DFT results

[r2SCAN] CuIrZr in Cmcm, #63, (100) facet, 8.4 Å film: surface energy = 2.13 J/m²
[PBEsol] w-BN in P63mc, #186, chlorine-for-nitrogen substitution (Cl_N), 6.25% Cl (remark: doubtful: the cells may differ in a second way, such as a distortion that only some of them made, so their differences needn't come from the stated change): calculated widest gap near the Fermi level = 2.762 eV, calculated gap between filled and empty levels = 2.762 eV [measured: undoped BN (hexagonal, P63/mmc): band gap 6.4 eV (approximate)]
[vdW-DF2] Pt4Sc2Zn3 in C2/m, #12 (remark: doubtful: it includes the strain energy of another functional's geometry): formation energy = -0.83 eV per atom
[r2SCAN] La2O6TiZn in P21/c, #14, (010) facet, 8.4 Å film: surface energy = 1.16 J/m²
[N12-SX] BiSb5Se9 in P31m, #157 (remark: doubtful: it includes the strain energy of another functional's geometry): energy of mixing from Bi2Se3 and Sb2Se3 in the P-3m1 structure = -0.974 meV/atom
[PET-OMat-S (machine-learned potential)] PdSiZr in P-62m, #189: formation energy = -0.96 eV per atom
[PBEsol] C14 Laves phase BaNa2, neutral sodium-site vacancy (V_Na) (site 1 of 2), 36-atom cell: density of states within about 0.4 eV of the Fermi level = 0.854 states/eV per atom
[PBEsol] Ge2Mg4PdPt in P-6m2, #187: density of states within about 0.2 eV of the Fermi level = 0.243 states/eV per atom, shear modulus (Hill average) = 49.25 GPa, Young's modulus (Hill average) = 125.0 GPa, elastic constant C11 = 184.2 GPa, elastic constant C12 = 95.73 GPa, elastic constant C13 = 31.57 GPa
[r2SCAN] SrLaIn in P63/mmc, neutral La-on-In antisite, 36-atom cell: mean outward shift of the defect site's first shell of neighbours = 0.021 Å, largest shift of a host atom = 0.235 Å
[MACE-MPA-0 (machine-learned potential)] Sn2Ti in Fddd, #70, neutral titanium-site vacancy (V_Ti), 36-atom cell, Ti-rich: formation energy = 1.67 eV
[WC] PtRh2 in P-3m1, #164: density of states within about 0.2 eV of the Fermi level = 1.591 states/eV per atom, mean Fermi velocity = 4.124 10⁵ m/s
[WC] Cu8Ni in I4/mmm, #139: density of states within about 0.4 eV of the Fermi level = 0.364 states/eV per atom